Task: estimate the PBEsol result for LaZrN2 (No. 166).
Answer: density of states within about 0.2 eV of the Fermi level 0.267 states/eV per atom and mean Fermi velocity 7.410 10⁵ m/s

Task: estimate the MS-PBEl result for NbTiMoS6 (P3m1) (-1% biaxial strain in the (0001) plane) (remark: doubtful: the average over energy may be far from the value at the Fermi level itself, and can even change the other way).
Answer: density of states within about 0.2 eV of the Fermi level 0.384 states/eV per atom

Q: What does WC give for LaY4 (I4/m)?
A: The density of states within about 0.2 eV of the Fermi level is 1.706 states/eV per atom.

Task: estimate the LDA result for Zr2WRu3Si3 (No. 38) ((001) plane strained biaxially by +3%).
Answer: density of states within about 0.2 eV of the Fermi level 0.632 states/eV per atom

Task: estimate the MS-B86bl result for Ni3Bi2Te2 (C2/m) (remark: doubtful: the average over energy may be far from the value at the Fermi level itself, and can even change the other way).
Answer: density of states within about 0.2 eV of the Fermi level 0.587 states/eV per atom

Q: What does r²SCAN give for Fe2Pt3Ni2 (No. 8)?
A: The density of states within about 0.2 eV of the Fermi level is 0.790 states/eV per atom, the spin polarisation near the Fermi level is -58.35 % and the largest spin moment on one atom is 3.169 μB.

Q: What does optPBE-vdW give for Co2Pd2Pt (No. 107) (lattice fixed to that of Co2Pd2Ni)?
A: The density of states within about 0.2 eV of the Fermi level is 1.080 states/eV per atom, the spin polarisation near the Fermi level is -30.20 % and the largest spin moment on one atom is 1.738 μB.

Q: What does MS-B86bl give for Ni5Al (No. 123)?
A: The density of states within about 0.2 eV of the Fermi level is 0.998 states/eV per atom, the spin polarisation near the Fermi level is -56.11 % and the largest spin moment on one atom is 0.595 μB.

Task: estimate the PBEsol result for Sc4FeAl3 (P4/mmm) (+0.8% biaxial strain in the (001) plane).
Answer: density of states within about 0.2 eV of the Fermi level 0.374 states/eV per atom and mean in-plane stress, positive in tension 0.867 GPa

Q: What does rMS-RPBEl give for Ta3W2 (No. 139)?
A: The density of states within about 0.2 eV of the Fermi level is 0.855 states/eV per atom.

Task: estimate the PBEsol result for Cr2C (No. 140) (lattice fixed to that of Cr2B).
Answer: density of states within about 0.2 eV of the Fermi level 0.879 states/eV per atom

Task: estimate the MS2 result for Sc2ZrO (No. 194).
Answer: density of states within about 0.2 eV of the Fermi level 0.805 states/eV per atom

Task: estimate the WC result for Cu5PdNi2 (No. 139).
Answer: density of states within about 0.2 eV of the Fermi level 0.733 states/eV per atom

Q: What does PBEsol give for Ru3Ni2Cu (No. 99) ((001) plane strained biaxially by -1.5%)?
A: The density of states within about 0.2 eV of the Fermi level is 1.200 states/eV per atom, the energy relative to the unstrained cell is 5.204 meV/atom and the mean in-plane stress, positive in tension is -4.738 GPa.

Task: estimate the TASK result for V4CrMn (P4/mmm) (-1.2% biaxial strain in the (100) plane).
Answer: density of states within about 0.2 eV of the Fermi level 0.770 states/eV per atom

Task: estimate the rev-vdW-DF2 result for PtSeTe (No. 156).
Answer: density of states within about 0.2 eV of the Fermi level 0.460 states/eV per atom